DFT results

When BaMgAg [P4/nmm] is calculated with HSE06 hybrid DFT, the computed E_gap is 0.0 eV.
When ZrTaIr2 [P4/mmm] is calculated with r2SCAN meta-GGA, the computed E_gap is 0.0 eV.
When a slab cut parallel to the (010) plane of TiVO4 (approximately 8 Å in thickness, {100}-oriented with respect to the parent tetragonal axes) is calculated with r2SCAN meta-GGA, the computed E_gap is 0.3 eV.
We ran DFT-LDA on the (10-10) Ag5Se surface [P-62m] (film 13.1 angstroms in thickness) and found that its computed E_gap is 0.0 eV.
When ScBi2O4I [P4/mmm] is calculated with HSE06 hybrid DFT, the computed E_gap is 2.4 eV.
We ran HSE12s on a slab cut parallel to the (001) plane of Ta2W3 (~8 Å slab cut parallel to {100} of the cubic parent structure, with Nb occupying the outermost W sites) and found that its computed E_gap is 0.0 eV.
We ran HSE06 hybrid DFT on TaSiGe [Fmm2] and found that its computed E_gap is 0.0 eV. In experiments on TaSiGe (phase not stated), the band gap is 0 eV (metallic, no gap).
When the (11-20) GaAl3N3As surface [P3m1] (film 6.5 angstroms in thickness) is calculated with HSE03+SOC, the computed E_gap is 1.4 eV.